1. ordered In0.25Al0.75As in P3m1, (11-20) surface plane, 8.2 Å thick layer: N12-SX electron affinity 3.35 eV
2. BaO3 in Aea2, (010) surface plane, 7.1 Å thick layer: HSE06 IP 5.24 eV